First-principles data

[DFT-r2SCAN] orthorhombic La2GeN (space group Cmcm, No. 63): ΔHf = -1.14 eV/atom